DFT results

According to r²SCAN, tetragonal Nb2Zn in P42/mnm has a volume-normalised absorption cross-section of a small spherical particle in water over 400–700 nm of 13 μm²/μm³ and a volume-normalised absorption cross-section of a small spherical particle in water over 700–1350 nm of 3.3 μm²/μm³.